DFT results

Cu2BaLi2Si2 (R-3m, #166), wavelength: 633, thickness: 10 | r2SCAN, from the optical spectrum | Drude plasma frequency 4.93 eV